β-AgAlO2, +3.6% shear deformation between [001] and [010]; DFT-PBEsol; E(ε) − E(0) 1.561 meV per atom; shear stress component 1.107 GPa
scheelite-type HfSiO4 (I41/a), under biaxial strain of -2.4% in the (110) plane; DFT-r2SCAN; length of lattice vector c 10.21 Å; ρ 7.948 g/cc; mean nearest-neighbor separation 1.717 Å; minimum first-shell distance around Si 1.634 Å; longest Si–X distance (X = first-shell neighbor) 1.648 Å; out-of-plane strain normal to (110) 1.867 %; vs expt.: unstrained HfSiO4 (scheelite type, I41/a): a = 4.719, c = 10.433 Å, density = 7.76 g/cm³
ordered Ta0.5Nb0.5Au4 (Cmmm); PET-OMAD-S (machine-learned potential); formation energy from the elements -0.10 eV per atom
InAl2SeS2 (C2/m); r2SCAN+D3(BJ); formation energy from the elements -0.87 eV per atom
Mg4IrCuSn2 (P-6m2); DFT-r2SCAN; formation energy from the elements -0.28 eV per atom
WAu3 (P4/nmm); DFT-HSE06; volume per atom 17.2 A^3/atom
SrCaAu2Sn2 (P-3m1); DFT (LDA); volume per atom 24.0 A^3/atom
Rb2HgSiSe4 (I-42m); PET-OMat-S (machine-learned potential); volume per atom 31.2 A^3/atom
alpha-SrSiO3, under biaxial strain of -0.8% in the (100) plane; vdW-DF-C09; calculated band-gap energy 4.71 eV
Ru5Ni (P-6m2); PET-OMat-S (machine-learned potential); lowest zone-center optical phonon frequency (negative if imaginary) 81.94 1/cm
V4CrMn (P4/mmm); DFT-r2SCAN; DOS near EF (about ±0.2 eV) 0.833 states/eV per atom
InSb3STe5 (Pm); MACE-MPA-0+D3(BJ) (machine-learned potential) (remark: without LO-TO splitting); ω_max(Γ) 177 1/cm
Cu2AlGaTe4 (I-4); DFT-r2SCAN; volume per atom 27.4 A^3/atom
Li2MoOF5 (Cm); DFT-r2SCAN; lowest zone-center optical phonon frequency (negative if imaginary) 171.5 1/cm
LiLuNiSn (F-43m), under biaxial strain of -1% in the (001) plane; DFT-HSE06; ρ 9.061 g/cc; mean nearest-neighbor separation 2.776 Å; minimum first-shell distance around Sn 2.776 Å; longest Sn–X distance (X = first-shell neighbor) 2.776 Å; out-of-plane strain normal to (001) 0.717 %
YLuZrP3 (Cmcm); r2SCAN+SOC; volume per atom 20.6 A^3/atom